Computed values

Calculations on a Zn atom (bonded to 4 O; 3.27 Å from the defect) at an O vacancy holding one H (charge -1; as H on metal; the missing O was bonded to 1 In and 2 Zn; nearest metals Zn at 1.2 Å, In at 1.9 Å, Zn at 2.1 Å, Ga at 3.1 Å and Zn at 3.7 Å) in amorphous InGaZnO4 of low density (5.53 g/cm³) with r2SCAN (remark: such values missed their lab check; a learned potential made the glass; metals trap two of the electrons, and in HSE06 such forms are almost never as stable as charge +1; includes a lasting rearrangement of the glass) yield a ⁶⁷Zn NQCC (C_Q) of 32.0 MHz and a quadrupolar asymmetry parameter η$_{Q}$ of 0.10.